{"formula": "HfCp(NMe2)3 adsorbed on fluorinated anatase TiO2(101), with 5.2 terminal F and 5.2 bridging F per nm²", "case": "molecular adsorption, coverage 0.86 nm⁻²", "xc": "r2SCAN+rVV10", "remark": "the gap nearly closes, so it's sensitive to the cell and method", "nonlocal vdW term of the adsorption energy [eV]": -0.75}